NaLi5MgTe4 (Pmmn) was studied in r²SCAN, over all directions, where its average electron effective mass equals 0.40 mₑ.
Interstitial H in TaReSi4 (P6422) was studied in r²SCAN, where its binding energy Eb of one inserted H atom equals -2.18 eV, its V(host + one H atom) − V(host) equals 4.9 Å^3 and its change in total magnetic moment of the cell on adding one H atom equals 0.00 Bohr magnetons.
Within r²SCAN+rVV10, LiVMoO6 (C2/m) is found to have a density ρ of 3.86 g/cm3, an energy relative to the most stable decomposition products of 52 meV per atom and a cohesive energy Ec of 5.60 eV/atom.
Within HSE, BiMn3(IO3)(SeO3)7 (P1) (remark: the magnetic order is undecided) is found to have a total magnetic moment per atom of 0.08 Bohr magnetons per atom.
Within r²SCAN, La4Be2Al2O11 (C2) is found to have a theoretical energy band gap of 4.44 eV.
The (0 0 1) face of Mg2Ti3O2N3 (I4/mmm) was studied in r²SCAN, where its work function Φ equals 1.63 eV.
InN (indium mononitride) (Pm-3n) was studied in r²SCAN+rVV10, where its total magnetic moment per atom equals 0.00 Bohr magnetons per atom.
Within r²SCAN, SrNdAlGeO6 (P2_1/m) is found to have a volume per atom of 10.8 Å^3/atom.
Within HSE, BaLaZnFeO5 (P4mm) is found to have a theoretical Eg (direct) of 2.17 eV, a density ρ of 6.44 g/cm3 and an energy relative to the most stable decomposition products of 33 meV per atom.
Within GGA-PBEsol, Ir9Si10 (P2_1/m) is found to have a formation energy from the elements of -0.63 eV/atom.
Within r²SCAN, NiRh (I41/amd) is found to have a density ρ of 10.81 g/cm3, an energy relative to the most stable decomposition products of 29 meV per atom, a cohesive energy Ec of 5.02 eV/atom and a N(EF) of 1.46 per eV per atom.
RaTm2Se4 (Pnma) was studied in the study of doping limits (r²SCAN, against HSE06's band edges), where its E_pin(p-type) − E_VBM equals -0.52 eV, its n-type Fermi-level pinning position below the conduction band edge equals -0.92 eV and its higher of the two doping limits, each measured into the gap from its band edge equals -0.52 eV.
RhIn13Bi13 (R3) was studied in r²SCAN+rVV10, where its density ρ equals 7.31 g/cm3, its energy relative to the most stable decomposition products equals 100 meV per atom, its cohesive energy Ec equals 2.70 eV/atom and its N(EF) equals 0.29 per eV per atom.
The (110) surface of Zn16SiTe15 (I-43m) was studied in RPBE (remark: relaxed again to a volume 8% larger than its try's), where its carbon adsorption energy calculated with the RPBE functional equals 2.47 eV.
Within r²SCAN, the (100) surface of Nd3Ni2In2Sn5 (Cmmm) (no spin) is found to have an E_surf of 0.89 J/m^2.
Within r²SCAN, from the Fermi surface, YRuSi (P4/nmm) is found to have an average unscreened plasma frequency of 3.45 eV.